DFT results

When C$_{26}$H$_{34}$N$_{4}$O$_{10}$ (P$\bar{1}$) is calculated with r²SCAN+rVV10, the average Bader volume of C is 10.2 Å^3, the average Bader volume of H is 4.0 Å^3, the average Bader volume of O is 18.1 Å^3 and the average Bader volume of N is 13.6 Å^3.